{"formula": "HfMn2P2", "case": "thin (100)-oriented layer, thickness: approx. 8 Å, indexing: ordered cell, substitution: Fe for outermost Mn", "xc": "GGA-PBEsol", "density of states within about 0.2 eV of the Fermi level [states/eV per atom]": 0.773, "spin polarisation near the Fermi level [%]": -9.19, "largest spin moment on one atom [μB]": 0.415}
{"formula": "YCuSnS3", "sg": "Ama2", "xc": "r²SCAN", "formation energy [eV/atom]": -1.22}
{"formula": "Pb3CdSSe3", "sg": "Imm2", "case": "sheet, 2 layers", "xc": "r2SCAN+rVV10", "remark": "doubtful", "ionization potential [eV]": 4.67}
{"formula": "ZrTa2N", "sg": "P4/nmm", "case": "(100) surface, 6.6 Å film", "xc": "GGA-PBEsol", "work function [eV]": 3.69}